Calculations on cesium silver fluoride (Cs₃AgF₄) (Immm) with HSE06 yield a calculated E_g of 4.05 eV.
With r2SCAN+D3(BJ), we obtain for ordered In₀.₅Ga₀.₅Se (Pmma) a lattice constant a of 16.69 angstrom, a b-axis lattice constant of 3.886 angstrom and a c lattice constant of 6.766 angstrom.
Calculations on sodium platinum selenide (Na₂PtSe₂) (Cmc2₁) with HSE06 yield a calculated E_g of 1.84 eV.
With PBEsol, we obtain for zinc at the aluminum position in cubic aluminum nitride (F4̄3m) (site fraction 1/27) a substitutional energy of 4.50 eV.
With PBEsol, we obtain for a neutral U vacancy (site 1 of 2) in Ca3UO6 (R-3) (40-atom cell, from the pure elements) a formation energy of 21.01 eV.
Calculations on zirconium at the lutetium position in lithium lutetium palladium germanide (LiLuPdGe) (F4̄3m) (site fraction 1/8) with WC (remark: doubtful: it includes the strain energy of another functional's geometry) yield a substitutional energy of 0.74 eV.
With PBEsol, we obtain for the Mg-Co-Ir-Sn compound Mg₄Co₃IrSn₄ (I4̄2m) a N(E) within ~0.4 eV of E_F of 0.598 states/eV per atom, a degree of spin polarisation around E_F of 4.08 %, a VRH shear modulus G of 25.66 GPa, a Young's modulus E in the Hill approximation of 69.60 GPa, a highest zone-center phonon frequency of the computed cell of 282.2 cm^-1 and a maximum spin magnetic moment on a single atom of 0.338 μB.
Calculations on bismuth at the zinc position (site 3 of 5) in Cd₃Zn₅S₅Se₃ (Pm) (site fraction 1/10) with r2SCAN+D3(BJ)-ATM yield a net spin magnetic moment per cell of 1 μB and a maximum spin magnetic moment on a single atom of 0.305 μB.
Calculations on beryllium tin lead antimonide (Be₂SnPbSb₄) (I4̄) with r²SCAN yield a crystal density of 5.984 g/cm^3, a mean nearest-neighbour distance of 2.568 angstrom, a lattice constant a of 6.119 angstrom, a c lattice constant of 12.32 angstrom, an avg. distance from Sn to its 4 NNs of 2.838 angstrom and an avg. distance from Pb to its 4 NNs of 2.908 angstrom.
With optB88-vdW, we obtain for yttrium gallium germanide (Y₅GaGe₃) (Cm) a N(E) within ~0.4 eV of E_F of 0.698 states/eV per atom.
With r²SCAN, we obtain for chalcopyrite zinc germanium nitride a calculated widest band gap in the vicinity of the Fermi level of 2.027 eV and a calculated electronic gap between occupied and empty levels of 2.027 eV. In experiments on ZnGeN2 (Pna21), the band gap is 3.4 eV (vapor-liquid-solid grown, photoluminescence).
With PBEsol, we obtain for an ordered Sr₃In₀.₅Al₀.₅(100) slab (I4/mmm) (8.6 Å thin film) a N(E) within ~0.2 eV of E_F of 0.940 states/eV per atom.
Calculations on a neutral gallium vacancy (site 2 of 6) in Ga₆PAs₂Sb₃ (P1) (simulation box of 24 atoms) with vdW-DF3-opt2 yield a calculated electronic gap between occupied and empty levels of 0.000 eV.
With PET-MAD-S 1.6 (machine-learned potential), we obtain for SnGe3 (Imm2) a formation enthalpy of 0.07 eV per atom.
Calculations on a film with its surfaces parallel to the (0001) planes of Ru-Co compound Ru₂Co₅ (film thickness ~14 Å, {111}-oriented with respect to the parent cubic axes) with HSE06 yield a net magnetic moment μ of 1.76 Bohr magnetons per atom.
Calculations on a nanosheet of ZrSnS₂Se₂ (Cm) (1-layer) with r2SCAN+D3(BJ) (remark: doubtful) yield an IP of 6.41 eV.
Calculations on a neutral boron vacancy (site 2 of 2) in magnesium tantalum boride (MgTa₃B₈) (P6/mmm) (simulation box of 48 atoms) with r²SCAN yield a mean radial shift ⟨Δr⟩ of the defect's first neighbours (negative if inward) of -0.015 angstrom and a greatest distance moved by any host atom of 0.063 angstrom.
With r2SCAN+rVV10+SOC, we obtain for neutral argon at an interstitial site in scandium tin antimonide (Sc₈SnSb₅) (I4̄) (simulation box of 28 atoms) a N(E) within ~0.4 eV of E_F of 0.826 states/eV per atom.
Calculations on the Fe-Pt-Ni compound FePt₄Ni₃ (I4/mmm) with WC yield a N(E) within ~0.4 eV of E_F of 1.156 states/eV per atom, a degree of spin polarisation around E_F of -38.11 % and a maximum spin magnetic moment on a single atom of 3.199 μB.
With PBEsol, we obtain for the La-Zn-In-Ga compound La₄Zn₈In₃Ga (Fmm2) an atomic volume of 21.1 Å³/atom.
With MACE-MPA-0 (machine-learned potential), we obtain for Sr4SnO6 (R-3c) a second-order elastic constant C44 of 45.61 GPa, a polycrystalline Poisson's ratio ν (Hill average) of 0.278, a longitudinal sound speed in the polycrystalline material of 5.321 km s⁻¹, an aggregate shear-wave velocity V_S of 2.950 km s⁻¹ and a Debye temperature (elastic) of 388.2 K.
With r2SCAN+rVV10, we obtain for iron at the ruthenium position (site 2 of 2) in magnesium ruthenium oxide (Mg₃RuO₆) (R3̄) (site fraction 1/4) a N(E) within ~0.4 eV of E_F of 0.283 states/eV per atom, a degree of spin polarisation around E_F of 79.55 %, a net spin magnetic moment per cell of 8.001 μB and a maximum spin magnetic moment on a single atom of 2.600 μB.
Calculations on Cd4SeTe3 (Amm2) with r²SCAN yield a hole effective mass m_h* harmonically averaged over directions of 0.218 m₀, a VRH shear modulus G of 14.29 GPa, a Young's modulus E in the Hill approximation of 38.59 GPa, a polycrystalline Poisson's ratio ν (Hill average) of 0.350, a longitudinal sound speed in the polycrystalline material of 3.319 km s⁻¹ and an aggregate shear-wave velocity V_S of 1.593 km s⁻¹.
Calculations on a Ba₂Cu₃Se₂O₂(100) slab (I4/mmm) (8.0 Å thin film) with r²SCAN (remark: doubtful) yield a work function φ of 4.29 eV.
With HSE06, we obtain for a film with its surfaces parallel to the (110) planes of molybdenum dioxide (MoO₂) (thickness ≈ 10 Å, S substituted for the outermost O) a calculated E_g of 0.00 eV.
With MGGAC, we obtain for hafnium silicide (Hf₅Si₃) (P3̄1m) a N(E) within ~0.4 eV of E_F of 0.443 states/eV per atom.
Calculations on a TiV₃C₂P₂(112̄0) slab (P3m1) (4.6 Å thin film) with HSEsol yield a N(E) within ~0.2 eV of E_F of 0.363 states/eV per atom.
With r²SCAN, we obtain for the (101̄1) facet of Co-Pd compound Co₂Pd₃ (R3̄m) (4.6 Å thin film) a calculated E_g of 0.00 eV.
With r²SCAN, we obtain for the (100) facet of lanthanum indium oxide (LaInO) (P4/nmm) (8.1 Å thin film) a mean nearest-neighbour distance of 2.537 angstrom, a slab thickness d between the centres of the outermost atoms of 6.120 angstrom and a shortest interatomic distance d_min of 2.269 angstrom.
With r²SCAN, we obtain for the Ti-W compound TiW₃ (Fm3̄m) an atomic volume of 15.8 Å³/atom.
With MGGAC, we obtain for CsScS2 (R3m) (remark: doubtful) a hole effective mass m_h* harmonically averaged over directions of 0.665 m₀.
Calculations on the (101) facet of YTOS (Y₂Ti₂O₅S₂) (I4/mmm) (3.7 Å thin film) with HISS yield a calculated minimum direct band gap of 3.313 eV. Experiment gives bulk Y2Ti2O5S2 (I4/mmm) a band gap of 1.9 eV.